- ordered Rb0.5K0.5Se0.5S0.5 in P3m1, #156: WC formation energy per atom -0.92 eV atom⁻¹
- BaPbGe2O6 in Fm-3m, #225: HSE06 hybrid DFT formation energy per atom -1.72 eV atom⁻¹
- La3CuGeSe7 in P63, #173: DFT (PBEsol) formation energy per atom -1.42 eV atom⁻¹
- KGaGe in P63/mmc, #194: DFT-LDA formation energy per atom -0.22 eV atom⁻¹
- ordered ZrTa0.5Nb2.5O6 in P1, #1: SevenNet-0 (machine-learned potential) formation energy per atom -2.60 eV atom⁻¹
- cadmium(II) bromide (CdBr2) in Fm-3m, #225: r2SCAN meta-GGA formation energy per atom -0.87 eV atom⁻¹; vs experiment: CdBr2 (hexagonal): formation enthalpy = -316.2 kJ/mol (298 K)
- MgBiS2Br in C2/m, #12: r2SCAN+D3(BJ)-ATM (remark: doubtful: it includes the strain energy of another functional's geometry) formation energy per atom -1.20 eV atom⁻¹
- GeTiO4 in C2221, #20: SevenNet-l3i5 (machine-learned potential) formation energy per atom -2.32 eV atom⁻¹
- ScTiSnN in P-3m1: DFT (PBEsol) formation energy per atom -1.32 eV atom⁻¹
- LaTlO3 in P63/mmc, #194: SevenNet-0 (machine-learned potential) formation energy per atom -2.14 eV atom⁻¹
- LiGaSeS in I212121, #24: r2SCAN meta-GGA formation energy per atom -1.13 eV atom⁻¹
- Mg3CuGa3Ge2 in P-62m, #189: DFT (PBEsol) formation energy per atom -0.17 eV atom⁻¹
- TaGeP in P4/nmm, #129: PET-MAD-S 1.6 (machine-learned potential) formation energy per atom -0.49 eV atom⁻¹
- NaAgF2 in R-3m: r2SCAN+D4 (remark: doubtful: it includes the strain energy of another functional's geometry) formation energy per atom -2.06 eV atom⁻¹
- CsTlSnCl5Br in Imm2: DFT (PBEsol) formation energy per atom -1.30 eV atom⁻¹
- ordered Mg0.6Zn0.4Se in I-4m2, #119: PET-MAD-S 1.6 (machine-learned potential) formation energy per atom -1.22 eV atom⁻¹